{"formula": "MnFe₂Pd₄Pt₅", "sg": "Pmm2", "xc": "revPBE", "average DOS within approximately ±0.4 eV of the Fermi level [states/eV per atom]": 0.861, "near-E_F spin polarization [%]": -20.50, "max. atomic spin moment m_s [μB]": 3.775}
{"formula": "Pd4SiGe3", "sg": "P21/m", "case": "at 9 GPa", "xc": "r2SCAN meta-GGA", "average DOS within approximately ±0.4 eV of the Fermi level [states/eV per atom]": 0.252}
{"formula": "MnAsS", "sg": "Pnma", "xc": "WC", "remark": "not the ground state", "average DOS within approximately ±0.4 eV of the Fermi level [states/eV per atom]": 0.475, "near-E_F spin polarization [%]": 2.20, "max. atomic spin moment m_s [μB]": 3.802}
{"formula": "Ta3NbAl8", "sg": "P3m1", "xc": "LAK", "average DOS within approximately ±0.4 eV of the Fermi level [states/eV per atom]": 0.527}
{"formula": "NbV3O8", "sg": "Cm", "case": "spins alternating (010) planes", "xc": "DFT (PBEsol)", "average DOS within approximately ±0.4 eV of the Fermi level [states/eV per atom]": 0.433, "max. atomic spin moment m_s [μB]": 1.079, "energy relative to the solution obtained from ferromagnetic initial spins [meV per V atom]": 11.81}
{"formula": "Zr₇Co₆", "sg": "R-3m", "xc": "DFT (PBE)", "average DOS within approximately ±0.4 eV of the Fermi level [states/eV per atom]": 1.038}
{"formula": "gamma′-Fe4C", "sg": "Pm-3m", "case": "no spin", "xc": "DFT (PBE)", "average DOS within approximately ±0.4 eV of the Fermi level [states/eV per atom]": 2.058, "total energy with respect to the ferromagnetically initialised solution [meV per Fe atom]": 302.5}
{"formula": "WZrGe₂Si₂", "sg": "Amm2", "case": "lattice fixed to that of WMoGe₂Si₂", "xc": "DFT-LDA", "average DOS within approximately ±0.4 eV of the Fermi level [states/eV per atom]": 0.318}
{"formula": "W₂Nb₂Se₇Te", "sg": "P3m1", "xc": "GFN1-xTB (tight binding)", "average DOS within approximately ±0.4 eV of the Fermi level [states/eV per atom]": 0.566, "G_H [GPa]": 24.79, "Young's modulus (Voigt–Reuss–Hill average) [GPa]": 65.10, "stiffness matrix element C11 [GPa]": 117.1, "stiffness matrix element C12 [GPa]": 27.17, "stiffness matrix element C13 [GPa]": 25.17}
{"formula": "TaTi₃Se₈", "sg": "P-3m1", "case": "(0001) in-plane biaxial strain of +2.4%", "xc": "PBE+D3(BJ)", "average DOS within approximately ±0.4 eV of the Fermi level [states/eV per atom]": 0.391, "strain energy per atom [meV atom⁻¹]": 10.11, "mean in-plane stress (negative in compression) [GPa]": 3.351}
{"formula": "WMoS₃O", "sg": "Imma", "xc": "r2SCAN meta-GGA", "average DOS within approximately ±0.4 eV of the Fermi level [states/eV per atom]": 0.599}
{"formula": "TaSnS₄", "sg": "P-3m1", "xc": "optB88-vdW", "remark": "doubtful", "average DOS within approximately ±0.4 eV of the Fermi level [states/eV per atom]": 0.410}